formula; space group; case; method; remark; result
Aurivillius-phase strontium bismuth tantalate; Cmc2₁, No. 36; K interstitial; DD-RSH-CAM; this charge state isn't settled; "nearest-neighbour K–O distance, charge state +1 2.55 Å; nearest-neighbour K–O distance, charge state 0 2.54 Å"
YAG (YAG); Ia3̄d, No. 230; substitutional K on the Al site, site 16a, first coordination shell 6 × O, average site–O distance 1.92 Å; DD-RSH-CAM; -; "nearest-neighbour K–O distance, charge state -1 2.35 Å; K dopant offset from the lattice site at q = -1 0.08 Å; nearest-neighbour K–O distance, charge state -2 2.37 Å; K dopant offset from the lattice site at q = -2 0.00 Å"
A-type lanthanum oxide; -; substitutional K on the La site; HSE; this charge state isn't settled; "nearest-neighbour K–O distance, charge state -2 2.56 Å; K dopant offset from the lattice site at q = -2 0.07 Å"